{"formula": "ordered Ge1.5Si1.5N4", "sg": "R3", "case": "C_N (next to 1 Ge and 2 Si), 12.5% C", "xc": "DFT (PBE)", "net spin magnetisation per cell [Bohr magnetons]": 1, "maximum site-projected spin moment [Bohr magnetons]": 0.747}
{"formula": "rock-salt strontia", "sg": "Fm-3m", "case": "Cl_O, 1 in 16", "xc": "DFT-LDA", "remark": "doubtful: the moment doesn't fit the electron count, so bands are partly filled on this k-mesh", "net spin magnetisation per cell [Bohr magnetons]": 0.760, "maximum site-projected spin moment [Bohr magnetons]": 0.013}
{"formula": "CaSO4", "sg": "F-43m", "case": "neutral S vacancy, 24-atom cell", "xc": "PW91", "net spin magnetisation per cell [Bohr magnetons]": 6, "maximum site-projected spin moment [Bohr magnetons]": 1.210}
{"formula": "MgZn2O3 (magnesium zinc oxide)", "sg": "P3m1", "case": "Cu_Zn (site 3 of 4), 25% Cu", "xc": "optB86b-vdW+U", "remark": "doubtful", "net spin magnetisation per cell [Bohr magnetons]": 1, "maximum site-projected spin moment [Bohr magnetons]": 0.578}
{"formula": "InAlPAs", "sg": "P3m1", "case": "S substituting for P, 1 in 9", "xc": "DFT (PBE)", "remark": "doubtful", "net spin magnetisation per cell [Bohr magnetons]": 0.396, "maximum site-projected spin moment [Bohr magnetons]": 0.009}
{"formula": "Ge2Si", "sg": "Pm", "case": "neutral Si vacancy (site 4 of 4), 24-atom cell", "xc": "MS2", "net spin magnetisation per cell [Bohr magnetons]": 0.000, "maximum site-projected spin moment [Bohr magnetons]": 0.000}
{"formula": "Hf3N4 (trihafnium tetranitride)", "sg": "I-43d", "case": "neutral V_N, 28-atom cell", "xc": "DFT-LDA", "remark": "doubtful", "net spin magnetisation per cell [Bohr magnetons]": 0.076, "maximum site-projected spin moment [Bohr magnetons]": 0.013}
{"formula": "Na3CaYSe4", "sg": "P-43m", "case": "Ti substituting for Y, 1 in 4", "xc": "DFT (PBE)", "net spin magnetisation per cell [Bohr magnetons]": 1, "maximum site-projected spin moment [Bohr magnetons]": 0.780}
{"formula": "MnS (manganese monosulfide)", "sg": "R-3m", "case": "neutral H_i, 28-atom cell", "xc": "PW91", "net spin magnetisation per cell [Bohr magnetons]": 1, "maximum site-projected spin moment [Bohr magnetons]": 4.098}
{"formula": "ZnAl2S4", "sg": "Fd-3m", "case": "neutral Zn vacancy, 28-atom cell", "xc": "DFT (PBEsol)", "remark": "doubtful: the moment doesn't fit the electron count, so bands are partly filled on this k-mesh", "net spin magnetisation per cell [Bohr magnetons]": 1.21, "maximum site-projected spin moment [Bohr magnetons]": 0.128}
{"formula": "Mg2SiO4 (dimagnesium silicate)", "sg": "Fd-3m", "case": "Ga_Si, 25% Ga", "xc": "DFT (PBEsol)", "net spin magnetisation per cell [Bohr magnetons]": 0.999, "maximum site-projected spin moment [Bohr magnetons]": 0.130}
{"formula": "CdI2-type MgBr2", "sg": "P-3m1", "case": "Se substituting for Br, under -0.5% of biaxial strain in the (0001) plane, 1 in 18", "xc": "vdW-DF-cx", "net spin magnetisation per cell [Bohr magnetons]": 1, "maximum site-projected spin moment [Bohr magnetons]": 0.686}
{"formula": "ordered CdSe0.25Te0.75", "sg": "R3m", "case": "vanadium substitutional on cadmium (site 1 of 4), 25% V", "xc": "PW91", "net spin magnetisation per cell [Bohr magnetons]": 2.959, "maximum site-projected spin moment [Bohr magnetons]": 2.780}
{"formula": "double perovskite CrFeLa2O6", "sg": "R-3", "case": "neutral V_La, 30-atom cell", "xc": "DFT (PBEsol)", "net spin magnetisation per cell [Bohr magnetons]": 9, "maximum site-projected spin moment [Bohr magnetons]": 3.582}
{"formula": "ordered Ga0.5Sc0.5N", "sg": "P-4m2", "case": "neutral V_Ga, 32-atom cell", "xc": "DFT (r2SCAN)", "net spin magnetisation per cell [Bohr magnetons]": 3, "maximum site-projected spin moment [Bohr magnetons]": 0.468}
{"formula": "MnNiTi2O6 (manganese nickel titanium oxide)", "sg": "R3", "case": "Hf_Ti (site 1 of 2), 1 in 8", "xc": "MS2", "remark": "not the ground state", "net spin magnetisation per cell [Bohr magnetons]": 28, "maximum site-projected spin moment [Bohr magnetons]": 4.379}